Simulation summary

Co7Al (Fm-3m) / PBEsol / minimum optical phonon frequency ω$_{min}$ at the Γ point (imaginary modes negative): 97.86 1/cm
Pb$_{3}$SO$_{4}$I$_{2}$ (Amm2, No. 38) / r²SCAN / minimum optical phonon frequency ω$_{min}$ at the Γ point (imaginary modes negative): -157.2 1/cm / average electronic part of the relative permittivity: 6.285 / zero-frequency electronic refractive index (directional average): 2.507